Simulation summary

| crystal | symmetry | system | theory | result |
|---|---|---|---|---|
| WTiC | R3m | - | PW91 | density of states within about 0.2 eV of the Fermi energy 0.691 states/eV per atom; mean magnitude of the group velocity on the Fermi surface 2.673 10⁵ m/s |
| NiAs-type PtSn | - | under an applied pressure of 6 GPa | LAK | density of states within about 0.2 eV of the Fermi energy 0.331 states/eV per atom; mean magnitude of the group velocity on the Fermi surface 10.56 10⁵ m/s |
| TaWMoRu | F-43m | - | DFT (r2SCAN) | density of states within about 0.2 eV of the Fermi energy 0.693 states/eV per atom; mean magnitude of the group velocity on the Fermi surface 4.179 10⁵ m/s; polycrystalline shear modulus in the Voigt-Reuss-Hill approximation 124.6 GPa; Young's modulus (Voigt–Reuss–Hill average) 326.0 GPa; c11 464.9 GPa; c12 192.7 GPa |
| Hf2TiC2N | P3m1 | - | DFT (LDA) | density of states within about 0.2 eV of the Fermi energy 0.216 states/eV per atom |
| Nb2ZrCN2 | P3m1 | - | DFT (PBEsol) | density of states within about 0.2 eV of the Fermi energy 0.422 states/eV per atom; polycrystalline shear modulus in the Voigt-Reuss-Hill approximation 168.2 GPa; Young's modulus (Voigt–Reuss–Hill average) 425.6 GPa; c11 513.3 GPa; c12 168.5 GPa; c13 222.0 GPa |
| CaAl2Ge2 | P-3m1 | - | PBE+D3(BJ) | density of states within about 0.2 eV of the Fermi energy 0.116 states/eV per atom |
| Li5Zn2 | R-3m | at the lattice parameters of Li5Sn2 | PW91 | density of states within about 0.2 eV of the Fermi energy 0.473 states/eV per atom |
| CaGe | Cmcm | - | DFT (PBE) | density of states within about 0.2 eV of the Fermi energy 0.422 states/eV per atom |
| 3R-calcium disilicide | - | - | DFT (PBE) | density of states within about 0.2 eV of the Fermi energy 0.234 states/eV per atom; mean magnitude of the group velocity on the Fermi surface 4.054 10⁵ m/s; direction-averaged Drude plasma frequency 2.405 eV; in-plane Drude plasma frequency 2.108 eV; Drude plasma frequency for light polarized along c 2.909 eV; direction-averaged resistivity scaling figure of merit (ρ_0λ) 39.66 10⁻¹⁶ Ω m² |
| SnAs (tin monoarsenide) | Fm-3m | at the lattice parameters of SnTe | DFT (LDA) | density of states within about 0.2 eV of the Fermi energy 0.528 states/eV per atom; mean magnitude of the group velocity on the Fermi surface 10.66 10⁵ m/s |
| TaNbN | P4/nmm | - | RPBE | density of states within about 0.2 eV of the Fermi energy 0.585 states/eV per atom |
| LuPd2Sb | Fm-3m | - | DFT (LDA) | density of states within about 0.2 eV of the Fermi energy 0.283 states/eV per atom; mean magnitude of the group velocity on the Fermi surface 5.621 10⁵ m/s |
| TiN (titanium(III) nitride) | Fm-3m | at the lattice parameters of HfN | DFT (r2SCAN) | density of states within about 0.2 eV of the Fermi energy 0.556 states/eV per atom; mean magnitude of the group velocity on the Fermi surface 5.719 10⁵ m/s |
| AlB2-type TaB2 | P6/mmm | - | PBE+rVV10L | density of states within about 0.2 eV of the Fermi energy 0.336 states/eV per atom; mean magnitude of the group velocity on the Fermi surface 8.643 10⁵ m/s; direction-averaged Drude plasma frequency 9.055 eV; in-plane Drude plasma frequency 8.940 eV; Drude plasma frequency for light polarized along c 9.280 eV; direction-averaged resistivity scaling figure of merit (ρ_0λ) 5.807 10⁻¹⁶ Ω m² |
| NbZrTi2N4 | P4/mmm | at the lattice parameters of HfZrTi2N4 | DFT (PBE) | density of states within about 0.2 eV of the Fermi energy 0.420 states/eV per atom |
| full-Heusler TiRu2Al | - | - | DFT (PBE) | density of states within about 0.2 eV of the Fermi energy 0.911 states/eV per atom; mean magnitude of the group velocity on the Fermi surface 3.287 10⁵ m/s |
| white tin (elemental tin) | - | +3% equibiaxial strain in (001) | DFT (r2SCAN) | density of states within about 0.2 eV of the Fermi energy 0.469 states/eV per atom; mean magnitude of the group velocity on the Fermi surface 13.10 10⁵ m/s; direction-averaged Drude plasma frequency 9.015 eV; in-plane Drude plasma frequency 9.290 eV; Drude plasma frequency for light polarized along c 8.437 eV; direction-averaged resistivity scaling figure of merit (ρ_0λ) 8.600 10⁻¹⁶ Ω m² |
| hcp rhenium | - | - | PBE+SOC | density of states within about 0.2 eV of the Fermi energy 0.763 states/eV per atom; mean magnitude of the group velocity on the Fermi surface 5.271 10⁵ m/s |
| VH2 (vanadium dihydride) | Fm-3m | at the lattice parameters of NbH2 | DFT (r2SCAN) | density of states within about 0.2 eV of the Fermi energy 0.418 states/eV per atom; mean magnitude of the group velocity on the Fermi surface 3.635 10⁵ m/s; near-E_F spin polarization 33.68 %; largest single-site spin moment (m_max) 1.472 μB |
| B2 AgCd | - | ε = +2.4% along [111], all other strain components zero | DFT (LDA) | density of states within about 0.2 eV of the Fermi energy 0.255 states/eV per atom; mean magnitude of the group velocity on the Fermi surface 15.45 10⁵ m/s; direction-averaged Drude plasma frequency 9.396 eV; in-plane Drude plasma frequency 9.368 eV; Drude plasma frequency for light polarized along c 9.452 eV; direction-averaged resistivity scaling figure of merit (ρ_0λ) 8.775 10⁻¹⁶ Ω m² |
| CaPt5 | P6/mmm | - | DFT (PBEsol) | density of states within about 0.2 eV of the Fermi energy 0.598 states/eV per atom; direction-averaged Drude plasma frequency 5.041 eV; in-plane Drude plasma frequency 4.658 eV; Drude plasma frequency for light polarized along c 5.729 eV; direction-averaged resistivity scaling figure of merit (ρ_0λ) 11.66 10⁻¹⁶ Ω m²; (ρλ)_ab 14.27 10⁻¹⁶ Ω m² |
| NbTa2CN2 | P-6m2 | at the lattice parameters of NbW2CN2 | DFT (PBEsol) | density of states within about 0.2 eV of the Fermi energy 0.364 states/eV per atom; direction-averaged Drude plasma frequency 4.122 eV; in-plane Drude plasma frequency 4.768 eV; Drude plasma frequency for light polarized along c 2.348 eV; direction-averaged resistivity scaling figure of merit (ρ_0λ) 13.56 10⁻¹⁶ Ω m²; (ρλ)_ab 10.49 10⁻¹⁶ Ω m² |
| Ti3HfCN3 | P4mm | - | DFT (PBE) | density of states within about 0.2 eV of the Fermi energy 0.349 states/eV per atom |
| B1 yttrium monosulphide | - | +0.8% equibiaxial strain in (001) | DFT (r2SCAN) | density of states within about 0.2 eV of the Fermi energy 0.446 states/eV per atom; mean magnitude of the group velocity on the Fermi surface 8.884 10⁵ m/s; direction-averaged Drude plasma frequency 6.810 eV; in-plane Drude plasma frequency 6.769 eV; Drude plasma frequency for light polarized along c 6.893 eV; direction-averaged resistivity scaling figure of merit (ρ_0λ) 10.04 10⁻¹⁶ Ω m² |